GeHfO3 [R3m] by hybrid DFT (HSE06) => calculated direct gap Eg,dir 4.798 eV, hole eff. mass (directional harmonic avg.) 1.518 m0
BiMn7O12 [Cm] by DFT (LDA) => D(E) averaged from about 0.4 eV below to about 0.4 eV above EF 0.250 states/eV per atom, spin polarisation in the vicinity of the Fermi level 40.54 %, largest single-site spin moment (m_max) 4.059 μ_B
Cu2ZnO4 [Fd-3m] by MN15-L => magnetic moment 0.57 μB/atom
Mg6Pd2Zn(11-20) slab [P-3m1], 4.6 Å thin film by DFT (r2SCAN) => vacuum work function 3.54 eV
La2PbI2 [R-3m], nanosheet, 1-layer slab by r²SCAN+D3(BJ) => IP 4.53 eV
trirutile-type MgBi2O6, zirconium incorporated on the bismuth sublattice (Zr_Bi), sublattice concentration 1/8 by GAM => energy of substitution -5.13 eV
ZrPdZn11 [P-1], neutral vacant zinc site (Vac_Zn) (next to 10 Zn), relative to the pure elements, supercell of 26 atoms by r²SCAN+D3(BJ)-ATM => ΔEf 0.84 eV
Cs2KMoBr4Cl2 [I4/mmm] by revTPSS (remark: doubtful) => hole eff. mass (directional harmonic avg.) 3.066 m0
CoSb2O6 [P-31m], (11-20) surface, 10.4 Å film by hybrid DFT (HSE06) (remark: not the ground state) => magnetic moment 0.33 μB/atom
CuZn8 [I4/mmm] by hybrid DFT (HSE06) (remark: doubtful: it includes the strain energy of another functional's geometry) => formation energy 0.02 eV per atom
HfTiPt3 [Cmcm] by optPBE-vdW (remark: doubtful: it includes the strain energy of another functional's geometry) => alloy formation enthalpy from the I4/mmm parent compounds Hf2Pt3 and Ti2Pt3 7.766 meV/atom
CaNiSb2 [P4/nmm], (100) surface, 6.5 Å film by DFT (r2SCAN) => specific surface energy 0.79 J m⁻²